Simulation summary

Compound	Case	Functional	Remark	Result
parallel BN bilayer along the Ab Bc → Ab Ca sliding path	under -1% biaxial strain, stacking listed bottom to top, anions in uppercase	rev-vdW-DF2	not checked against measurements; sensitive to the choice of valence shells	interlayer E_bind 20.29 meV/Å²; barrier to relative in-plane translation of the layers 3.99 meV per unit cell; sliding barrier per area ΔE/A 0.748 meV/Å²; peak interlayer shear stress τ_max 259 MPa
corundum (Al₂O₃)	substitutional P on the Al site, q = +2, defect density 1×10²⁰ cm⁻³, without phonon-carrier scattering, orientational average	HSE06 (partly with r2SCAN force constants) + T-matrix and Boltzmann transport	the same calculation in r2SCAN missed its lab check on dopants that give free carriers	lattice thermal conductivity at 300 K with defect scattering from the mass difference only 37.2 W m⁻¹ K⁻¹
gas-phase reaction Mo(C2Me2)(CO)5 → Mo(C2Me2)(CO)4 + CO	C2Me2: 2-butyne	PBE0-D3(BJ)	this method missed its lab check	BDE_298 95.8 kJ mol⁻¹; reaction entropy at 298 K and 1 bar 147 J/(mol K)
interstitial H in amorphous InGaZnO4 (cooled at 3 K/ps)	mean over samples, Fermi level at the conduction band minimum, against ½H2	DFT-HSE06	a learned potential made the glass; not checked against measurements	formation energy of the energetically most favourable site, charge +1 -0.95 eV; minimum formation energy across sites in the -1 charge state, excluding non-hydride configurations at -1 0.81 eV
In-Ga-Zn oxide (amorphous, 1:1:2 metal atomic ratio)	O atom (bonded to 2 In and 1 Ga; 3.49 Å from the defect) at interstitial H (charge -1; as H on metal; nearest metals Zn at 1.5 Å, In at 2.0 Å, In at 3.3 Å, Zn at 3.6 Å and In at 3.7 Å)	DFT-r2SCAN	such values missed their lab check; a learned potential made the glass; usually not the lowest form at this charge; includes a lasting rearrangement of the glass	NQCC C_Q for ¹⁷O 5.31 MHz; quadrupolar asymmetry parameter η_Q 0.35
O_i defect in amorphous In-Ga-Zn oxide, cation ratio In:Ga:Zn = 1:4:1	at a site where it rests at charge 0 as a peroxide ion, with O bonded to Ga at 1.91 Å, Zn at 1.94 Å, and O bonded to Ga at 1.86 Å, In at 2.26 Å	DFT-HSE06	a learned potential made the glass; not checked against measurements, and a related check on crystals missed; a single hole may be bound too weakly; one site in one model	(2-/-) charge transition level below the CBM 1.74 eV; (2-/-) charge transition level above the VBM 1.25 eV
single Fe atom on freestanding 1T-PtSe₂ monolayer with two Se vacancies at nearest sites on opposite faces	-	rev-vdW-DF2 on r2SCAN+rVV10 geometries	not checked against measurements; leaving the opening costs more	through-plane migration barrier across the sheet from the landing site 0.64 eV
the reaction CH2CH2CCCHCHC* + O* → CHCH2CCCHCHC* + OH* on Ir(211)	-	rev-vdW-DF2	this method missed its lab check	energy barrier measured from the isolated adsorbed reactants 1.42 eV